compound & symmetry & case & functional & total energy change on exchanging the positions of two nearby atoms [eV] \\
\hline
trirutile ZnTa2O6 & - & Ta/Zn site exchange, charge: 0 & r2SCAN & 0.83 \\
LiCaP3O9 & P-1 & Ca/Li site exchange, charge: 0 & r2SCAN & 0.84 \\